| crystal | symmetry | case | method | remark | result |
|---|---|---|---|---|---|
| an isolated pair of neutral Mg and Y atoms | - | lowest electronic state found, relative to the separate atoms | scalar-relativistic ωB97M-V | not checked against measurements | interaction energy (0.5 Å apart) 975.1 eV; interaction energy (0.6 Å apart) 551.5 eV; interaction energy (0.7 Å apart) 326.9 eV; interaction energy (0.8 Å apart) 207.9 eV; interaction energy (0.9 Å apart) 140.5 eV; interaction energy (1 Å apart) 98.57 eV |
| interstitial-type O defect near the boundary of non-crystalline HfO2 on non-crystalline InGaZn4O7 | - | 3.3 Å into the amorphous InGaZn4O7 from interface 1, bonded to 1 O + 2 Zn at charge 0, bonded to 1 Hf + 3 Zn at charge -2, Fermi level at the VBM of amorphous InGaZn4O7, against O2 molecules | r²SCAN | one site in one model; includes a wider rearrangement of the stack; the defect moves or rebonds away from this site; its depth differs with its charge; not checked against measurements | formation energy (charge -1) 1.51 eV |
| Ag | Fm-3m | Ta replacing Ag at the coherent twin interface with (111) twin plane | r²SCAN | - | Bader charge of Ta (on the site nearest the fault plane) 1.18 e; distance from Ta to its nearest atom (on the site nearest the fault plane) 2.886 Å; Bader charge of Ta (far from the fault) 1.18 e; distance from Ta to its nearest atom (far from the fault) 2.887 Å; relaxation volume (far from the fault) 0.0 Å³ |
| Ru(0001), with a quarter layer of O in hcp hollows (2×2) | - | intact adsorbed MoF6, coverage 0.99 per nm² | r2SCAN on r2SCAN+rVV10 geometries | partly dissociated, with a bond stretched by over 18% | work function with the adsorbate 6.47 eV |
| a free-standing (112) film of 16 cation layers cut from tetragonal (P42/nmc) Hf0.5Zr0.5O2 | - | indexed on a 3.6 × 3.6 × 5.2 Å cell, Hf and Zr in alternate planes, bare | r2SCAN+rVV10 | not checked against measurements; it may have no barrier to the lower form; only metastable | mean bond length of O bound to 2 cations (at the surface) 2.02 Å; mean Bader charge of O bound to 2 cations (at the surface) -1.25 e; mean bond length of O bound to 3 cations (at the surface) 2.11 Å; mean Bader charge of O bound to 3 cations (at the surface) -1.31 e |
| amorphous SiO2 with 4.1 OH per 100 Å² of surface | - | reaction O-H* + Hf(NMe2)4 → O-Hf(NMe2)3* + HNMe2 (Hf(NMe2)4 = tetrakis(dimethylamido)hafnium) at a full inhibitor layer of butyltrihydroxysilane (bound by Si(nBu)(OH)3 + H* → SiC4H11O2* + H2O; 2.8 per nm²), slab cell with a surface area of 1.45 nm² | rev-vdW-DF2//r2SCAN+rVV10 | not checked against measurements; one patch of a glass that a learned potential made; the separated products may be too high; the slab has a lower form | reaction energy (from the separated reactants to the separated products) -0.71 eV |
| Al3Sc | Pm-3m | freestanding 0.72 nm (110) film, 5 atomic planes, top and bottom surfaces terminated by aluminum | r²SCAN | - | relaxed interlayer spacing (layers 1 and 2 from the top) 1.318 Å; relaxed interlayer spacing (layers 2 and 3 from the top) 1.513 Å; relaxed interlayer spacing (layers 3 and 4 from the top) 1.513 Å |
| wurtzite ZnO | P6_3mc | P atom occupying a Zn lattice site (PZn), charge +3, C3v symmetry, local vibrational mode: the highest of 3 found about its light atoms, 2-fold degenerate | HSE06 at r2SCAN's lattice | its lab check passed, but had no case like this; further local modes may be missing | harmonic wavenumber 968 cm-1 |